With WC, we obtain for substitutional lead on the silver site (Pb(Ag)) (next to 4 Ag, 5 Al and 4 Cu) in Al3CuAg3 (I4mm) (1 in every 15 substituted) an average DOS within approximately ±0.4 eV of the Fermi level of 0.341 states/eV per atom.
With HSE, we obtain for Au substituting for Pd in RhPdGa (I4mm) (1 in 9) an average DOS within approximately ±0.4 eV of the Fermi level of 0.404 states/eV per atom.
With GGA-PBEsol, we obtain for Hf substituting for Ti (site 4 of 4) in Ti4Ru2NiAl9 (P4mm) (1 in 8) an average DOS within approximately ±0.4 eV of the Fermi level of 0.666 states/eV per atom.
Calculations on Cd2Ba (Imma) with GGA-PBEsol yield an average DOS within approximately ±0.4 eV of the Fermi level of 0.768 states/eV per atom.
With LDA, we obtain for inverse Heusler CoFe2Ge an average DOS within approximately ±0.4 eV of the Fermi level of 0.775 states/eV per atom, a spin polarization P close to the Fermi level of -16.08 % and a maximum spin magnetic moment on a single atom of 2.495 μB.
With r²SCAN, we obtain for the neutral cobalt vacancy (V(Co)) in CoScP (P31m) (27-atom supercell) an average DOS within approximately ±0.4 eV of the Fermi level of 0.309 states/eV per atom, a spin polarization P close to the Fermi level of -36.71 %, a net spin magnetic moment per cell of 8.483 μB and a maximum spin magnetic moment on a single atom of 1.312 μB.
Calculations on a neutral C interstitial in Au3In4Sn2 (I-4m2) (45-atom cell) with SCAN+rVV10 yield an average DOS within approximately ±0.4 eV of the Fermi level of 0.324 states/eV per atom.
Calculations on substitutional cadmium on the silver site (Cd(Ag)) (9-fold site) in α-magnesium silver antimonide (1 in every 8 substituted) with GGA-PBEsol yield an average DOS within approximately ±0.4 eV of the Fermi level of 0.212 states/eV per atom.
With HSEsol, we obtain for LaPdCd (P31m) an average DOS within approximately ±0.4 eV of the Fermi level of 0.589 states/eV per atom.
Calculations on a neutral Al vacancy (next to 12 Al, 1 Fe and 1 La) in LaFeAl11 (P-1) (26-atom cell) with r²SCAN yield an average DOS within approximately ±0.4 eV of the Fermi level of 0.435 states/eV per atom.
Calculations on substitutional lithium on the vanadium site (Li(V)) in C15 V2Ta (1 in every 16 substituted) with HISS yield an average DOS within approximately ±0.4 eV of the Fermi level of 0.582 states/eV per atom.
Calculations on a neutral zinc-on-gallium antisite (Zn(Ga)) in GaZn2Rh4Ti (P4/mmm) (32-atom supercell) with r²SCAN yield an average DOS within approximately ±0.4 eV of the Fermi level of 0.264 states/eV per atom.
Calculations on NbHf4S10 (C2/m) with LDA yield an average DOS within approximately ±0.4 eV of the Fermi level of 0.283 states/eV per atom.
With optB88-vdW, we obtain for Ta2Hf5C7 (P-1) an average DOS within approximately ±0.4 eV of the Fermi level of 0.204 states/eV per atom.
With HSE12, we obtain for a neutral nickel-on-platinum antisite (Ni(Pt)) in Ni7Pt2Ca3 (R-3m) (36-atom supercell) an average DOS within approximately ±0.4 eV of the Fermi level of 0.241 states/eV per atom, a spin polarization P close to the Fermi level of -17.01 % and a maximum spin magnetic moment on a single atom of 1.006 μB.
Calculations on ordered VNi4Al0.5Ga0.5 (P-1) with optB88-vdW yield an average DOS within approximately ±0.4 eV of the Fermi level of 0.841 states/eV per atom.
Calculations on WPd3Cu2 (P4/mmm) with HSE yield an average DOS within approximately ±0.4 eV of the Fermi level of 0.421 states/eV per atom.
Calculations on Fe substituting for W in WAs2 (C2/m) (1 in 12) with r²SCAN yield an average DOS within approximately ±0.4 eV of the Fermi level of 0.373 states/eV per atom.
With HSE, we obtain for a neutral Pt vacancy (site 3 of 3) in Sr2Pt4Al3Si (C222) (30-atom cell) an average DOS within approximately ±0.4 eV of the Fermi level of 0.407 states/eV per atom.
With GGA-PBEsol, we obtain for InSr2 (P31m) an average DOS within approximately ±0.4 eV of the Fermi level of 0.944 states/eV per atom.
Calculations on Se substituting for Te (site 1 of 2) in Sc5BiTe4 (C2/m) (1 in 12) with GGA-PBEsol yield an average DOS within approximately ±0.4 eV of the Fermi level of 0.633 states/eV per atom.
Calculations on substitutional silicon on the carbon site (Si(C)) (next to 4 Hf, 1 Nb and 1 Ta) in ordered HfTa0.5Nb0.5C2 (I4/mmm) (1 in every 16 substituted) with TM yield an average DOS within approximately ±0.4 eV of the Fermi level of 0.290 states/eV per atom.
With GGA-PBEsol, we obtain for the neutral nickel vacancy (V(Ni)) in Al2Ni3Ca (P6/mmm) (36-atom supercell) an average DOS within approximately ±0.4 eV of the Fermi level of 0.471 states/eV per atom.
Calculations on the neutral sulfur vacancy (V(S)) (next to 4 In) in In4SnMnS8 (R3m) (28-atom supercell) with LDA (remark: not the ground state) yield an average DOS within approximately ±0.4 eV of the Fermi level of 0.268 states/eV per atom, a spin polarization P close to the Fermi level of -58.05 %, a net spin magnetic moment per cell of 2.336 μB and a maximum spin magnetic moment on a single atom of 1.553 μB.
Calculations on MoNb2Hf (F-43m) with r2SCAN+SOC yield an average DOS within approximately ±0.4 eV of the Fermi level of 1.361 states/eV per atom.
Calculations on Co4Cu3NiP4 (I-42m) with GGA-PBEsol yield an average DOS within approximately ±0.4 eV of the Fermi level of 0.534 states/eV per atom and a ΔE_mix vs. P4/nmm CoNiP and P4/nmm CoCuP of 1.929 meV atom⁻¹.
With r2SCAN+rVV10, we obtain for substitutional nickel on the gold site (Ni(Au)) (14-fold site) in Au3Y2Ca (P4/mmm) (1 in every 12 substituted) an average DOS within approximately ±0.4 eV of the Fermi level of 0.563 states/eV per atom.
Calculations on substitutional magnesium on the titanium site (Mg(Ti)) (site 1 of 3) in Cu3CoTi4 (P4mm) (1 in every 16 substituted) with r2SCAN+rVV10 yield an average DOS within approximately ±0.4 eV of the Fermi level of 0.719 states/eV per atom, a spin polarization P close to the Fermi level of -17.62 %, a net spin magnetic moment per cell of 7.001 μB and a maximum spin magnetic moment on a single atom of 1.658 μB.
With GGA-PBEsol, we obtain for the neutral germanium vacancy (V(Ge)) (site 3 of 4) in ordered Hf2.5Ti2.5Ge3 (Amm2) (32-atom supercell) an average DOS within approximately ±0.4 eV of the Fermi level of 0.727 states/eV per atom.
Calculations on WNb2Ge6 (C222) with HSE yield an average DOS within approximately ±0.4 eV of the Fermi level of 0.248 states/eV per atom, a modulus of rigidity (Hill average) of 130.9 GPa, an E_VRH of 314.0 GPa, a highest Γ-point phonon frequency of the simulation cell of 275.2 cm^-1, a ν (Hill average) of 0.199 and a longitudinal sound velocity v_l (polycrystalline) of 6.052 km s⁻¹.
Calculations on the neutral carbon vacancy (V(C)) (site 2 of 2) in NbZr5C6 (C2/m) (36-atom supercell) with MS0 yield an average DOS within approximately ±0.4 eV of the Fermi level of 0.204 states/eV per atom.
With GGA-PBEsol, we obtain for the neutral iridium vacancy (V(Ir)) in NiIrCa (C2/m) (36-atom supercell) an average DOS within approximately ±0.4 eV of the Fermi level of 0.739 states/eV per atom.